We ran DFT (r2SCAN) on neutral $\mathrm{H_{i}}$ in cubic strontium chloride (calculated in a cell of 24 atoms) and found that its total spin moment per cell is 1 μB. When $\mathrm{Ge_{P}}$ (site 1 of 2) in tetragonal LaYP$_2$O$_8$ [I-4m2] (25% Ge doping) is calculated with DFT (LDA), the total spin moment per cell is 0.992 μB and the largest on-site spin moment is 0.138 μB. When neutral $\mathrm{H_{i}}$ in hexagonal MoWSe$_4$ [P-6m2] (calculated in a cell of 24 atoms) is calculated with DFT (LDA) (remark: doubtful), the total spin moment per cell is 0.029 μB and the largest on-site spin moment is 0.004 μB. We ran DFT (LDA) on $\mathrm{As_{Se}}$ (site 1 of 2) in trigonal Mo$_2$S$_2$SeTe [P3m1] (sublattice concentration 1/6) (remark: doubtful) and found that its total spin moment per cell is 0.000 μB and its largest on-site spin moment is 0.000 μB. When $\mathrm{O_{F}}$ in trigonal potassium hexafluoroplatinate(IV) [P-3m1] (5.56% O doping) is calculated with rVV10, the total spin moment per cell is 1.004 μB and the largest on-site spin moment is 0.519 μB. We ran DFT (PBE) on $\mathrm{S_{F}}$ (site 4 of 4) in orthorhombic GaAl$_2$F$_9$ [Cmmm] (sublattice concentration 1/18) and found that its total spin moment per cell is 1 μB and its largest on-site spin moment is 0.474 μB. We ran DFT (PBEsol) on $\mathrm{Ge_{Al}}$ (site 1 of 3) in rhombohedral YAl$_3$O$_6$ [R3] (8.33% Ge doping) and found that its total spin moment per cell is 0.990 μB and its largest on-site spin moment is 0.250 μB. When a neutral Ga vacancy (next to 3 La and 6 Mg) in Mg3La3TlGa2 [P3] (27-atom cell) is calculated with DFT (LDA) (remark: doubtful), the total spin moment per cell is 0.000 μB and the largest on-site spin moment is 0.000 μB.